{"compound": "YAg2GeSe4", "space_group": "#8", "method": "r2SCAN", "volume-normalized absorption cross section of a small nanosphere in water (400–700 nm) [μm²/μm³]": 6.6, "volume-normalized absorption cross section of a small nanosphere in water (700–1350 nm) [μm²/μm³]": 11}
{"compound": "NiMn2O6", "space_group": "#162", "method": "r2SCAN+U", "volume-normalized absorption cross section of a small nanosphere in water (400–700 nm) [μm²/μm³]": 7.6, "volume-normalized absorption cross section of a small nanosphere in water (700–1350 nm) [μm²/μm³]": 11}
{"compound": "Au3Ge4", "space_group": "C2/m", "method": "r2SCAN", "volume-normalized absorption cross section of a small nanosphere in water (400–700 nm) [μm²/μm³]": 12, "volume-normalized absorption cross section of a small nanosphere in water (700–1350 nm) [μm²/μm³]": 3.0}
{"compound": "VMnP", "space_group": "#189", "method": "r2SCAN", "volume-normalized absorption cross section of a small nanosphere in water (400–700 nm) [μm²/μm³]": 15, "volume-normalized absorption cross section of a small nanosphere in water (700–1350 nm) [μm²/μm³]": 3.8}
{"compound": "NbNi3Ga2", "space_group": "#123", "method": "r2SCAN", "volume-normalized absorption cross section of a small nanosphere in water (400–700 nm) [μm²/μm³]": 17, "volume-normalized absorption cross section of a small nanosphere in water (700–1350 nm) [μm²/μm³]": 6.9}
{"compound": "LaCu4GeP2", "space_group": "#129", "method": "r2SCAN", "volume-normalized absorption cross section of a small nanosphere in water (400–700 nm) [μm²/μm³]": 15, "volume-normalized absorption cross section of a small nanosphere in water (700–1350 nm) [μm²/μm³]": 7.8}
{"compound": "Ir2AlB2", "space_group": "#139", "method": "r2SCAN", "volume-normalized absorption cross section of a small nanosphere in water (400–700 nm) [μm²/μm³]": 13, "volume-normalized absorption cross section of a small nanosphere in water (700–1350 nm) [μm²/μm³]": 8.3}
{"compound": "Sc4Ru2PtSn", "space_group": "#166", "method": "r2SCAN", "volume-normalized absorption cross section of a small nanosphere in water (400–700 nm) [μm²/μm³]": 16, "volume-normalized absorption cross section of a small nanosphere in water (700–1350 nm) [μm²/μm³]": 6.3}
{"compound": "Y3Pt4Al7", "space_group": "#12", "method": "r2SCAN", "volume-normalized absorption cross section of a small nanosphere in water (400–700 nm) [μm²/μm³]": 20, "volume-normalized absorption cross section of a small nanosphere in water (700–1350 nm) [μm²/μm³]": 4.6}
{"compound": "MgNbNi2", "space_group": "#225", "method": "r2SCAN", "volume-normalized absorption cross section of a small nanosphere in water (400–700 nm) [μm²/μm³]": 11, "volume-normalized absorption cross section of a small nanosphere in water (700–1350 nm) [μm²/μm³]": 6.2}
{"compound": "Sr2CaPt7Si2", "space_group": "#166", "method": "r2SCAN", "volume-normalized absorption cross section of a small nanosphere in water (400–700 nm) [μm²/μm³]": 23, "volume-normalized absorption cross section of a small nanosphere in water (700–1350 nm) [μm²/μm³]": 4.3}
{"compound": "PdCu6Zn2", "space_group": "Immm", "method": "r2SCAN", "volume-normalized absorption cross section of a small nanosphere in water (400–700 nm) [μm²/μm³]": 23, "volume-normalized absorption cross section of a small nanosphere in water (700–1350 nm) [μm²/μm³]": 2.4}
{"compound": "MgPdAl", "space_group": "Pbcm", "method": "r2SCAN", "volume-normalized absorption cross section of a small nanosphere in water (400–700 nm) [μm²/μm³]": 19, "volume-normalized absorption cross section of a small nanosphere in water (700–1350 nm) [μm²/μm³]": 4.1}
{"compound": "Zr3C2O", "space_group": "#12", "method": "r2SCAN", "volume-normalized absorption cross section of a small nanosphere in water (400–700 nm) [μm²/μm³]": 29, "volume-normalized absorption cross section of a small nanosphere in water (700–1350 nm) [μm²/μm³]": 6.1}
{"compound": "TiAgB", "space_group": "#160", "method": "r2SCAN", "volume-normalized absorption cross section of a small nanosphere in water (400–700 nm) [μm²/μm³]": 20, "volume-normalized absorption cross section of a small nanosphere in water (700–1350 nm) [μm²/μm³]": 3.7}
{"compound": "CaPt2Al", "space_group": "Pmmn", "method": "r2SCAN", "volume-normalized absorption cross section of a small nanosphere in water (400–700 nm) [μm²/μm³]": 22, "volume-normalized absorption cross section of a small nanosphere in water (700–1350 nm) [μm²/μm³]": 4.1}
{"compound": "SmCd2", "space_group": "P6/mmm", "method": "r2SCAN", "volume-normalized absorption cross section of a small nanosphere in water (400–700 nm) [μm²/μm³]": 20, "volume-normalized absorption cross section of a small nanosphere in water (700–1350 nm) [μm²/μm³]": 6.4}
{"compound": "RhPtAs", "space_group": "#216", "method": "r2SCAN", "volume-normalized absorption cross section of a small nanosphere in water (400–700 nm) [μm²/μm³]": 16, "volume-normalized absorption cross section of a small nanosphere in water (700–1350 nm) [μm²/μm³]": 5.0}
{"compound": "CaAg10In2", "space_group": "Fmmm", "method": "r2SCAN", "volume-normalized absorption cross section of a small nanosphere in water (400–700 nm) [μm²/μm³]": 23, "volume-normalized absorption cross section of a small nanosphere in water (700–1350 nm) [μm²/μm³]": 2.3}
{"compound": "SrAl3Ge", "space_group": "I4mm", "method": "r2SCAN", "volume-normalized absorption cross section of a small nanosphere in water (400–700 nm) [μm²/μm³]": 12, "volume-normalized absorption cross section of a small nanosphere in water (700–1350 nm) [μm²/μm³]": 4.8}
{"compound": "MoPdP2", "space_group": "#194", "method": "r2SCAN", "volume-normalized absorption cross section of a small nanosphere in water (400–700 nm) [μm²/μm³]": 11, "volume-normalized absorption cross section of a small nanosphere in water (700–1350 nm) [μm²/μm³]": 4.9}
{"compound": "Ta3Mn", "space_group": "#123", "method": "r2SCAN", "volume-normalized absorption cross section of a small nanosphere in water (400–700 nm) [μm²/μm³]": 11, "volume-normalized absorption cross section of a small nanosphere in water (700–1350 nm) [μm²/μm³]": 4.6}
{"compound": "Sr2Au3In4Ga", "space_group": "#115", "method": "r2SCAN", "volume-normalized absorption cross section of a small nanosphere in water (400–700 nm) [μm²/μm³]": 23, "volume-normalized absorption cross section of a small nanosphere in water (700–1350 nm) [μm²/μm³]": 4.8}
{"compound": "Ti2Rh9Sn", "space_group": "#123", "method": "r2SCAN", "volume-normalized absorption cross section of a small nanosphere in water (400–700 nm) [μm²/μm³]": 7.9, "volume-normalized absorption cross section of a small nanosphere in water (700–1350 nm) [μm²/μm³]": 2.8}
{"compound": "W2Ru5ZnB2", "space_group": "#127", "method": "r2SCAN", "volume-normalized absorption cross section of a small nanosphere in water (400–700 nm) [μm²/μm³]": 8.7, "volume-normalized absorption cross section of a small nanosphere in water (700–1350 nm) [μm²/μm³]": 3.4}
{"compound": "Sc2Ni3", "space_group": "Immm", "method": "r2SCAN", "volume-normalized absorption cross section of a small nanosphere in water (400–700 nm) [μm²/μm³]": 15, "volume-normalized absorption cross section of a small nanosphere in water (700–1350 nm) [μm²/μm³]": 4.7}
{"compound": "BaSrBiO4", "space_group": "#107", "method": "r2SCAN", "volume-normalized absorption cross section of a small nanosphere in water (400–700 nm) [μm²/μm³]": 3.0, "volume-normalized absorption cross section of a small nanosphere in water (700–1350 nm) [μm²/μm³]": 24}
{"compound": "Hf2NiPt5", "space_group": "#55", "method": "r2SCAN", "volume-normalized absorption cross section of a small nanosphere in water (400–700 nm) [μm²/μm³]": 7.1, "volume-normalized absorption cross section of a small nanosphere in water (700–1350 nm) [μm²/μm³]": 1.4}
{"compound": "La5Ni5Zn2", "space_group": "#12", "method": "r2SCAN", "volume-normalized absorption cross section of a small nanosphere in water (400–700 nm) [μm²/μm³]": 14, "volume-normalized absorption cross section of a small nanosphere in water (700–1350 nm) [μm²/μm³]": 5.2}
{"compound": "NdIrSi3", "space_group": "#107", "method": "r2SCAN", "volume-normalized absorption cross section of a small nanosphere in water (400–700 nm) [μm²/μm³]": 12, "volume-normalized absorption cross section of a small nanosphere in water (700–1350 nm) [μm²/μm³]": 4.7}
{"compound": "Sr3PtP4", "space_group": "Immm", "method": "r2SCAN", "volume-normalized absorption cross section of a small nanosphere in water (400–700 nm) [μm²/μm³]": 9.4, "volume-normalized absorption cross section of a small nanosphere in water (700–1350 nm) [μm²/μm³]": 2.8}
{"compound": "Ni4GaSn", "space_group": "#26", "method": "r2SCAN", "volume-normalized absorption cross section of a small nanosphere in water (400–700 nm) [μm²/μm³]": 23, "volume-normalized absorption cross section of a small nanosphere in water (700–1350 nm) [μm²/μm³]": 4.8}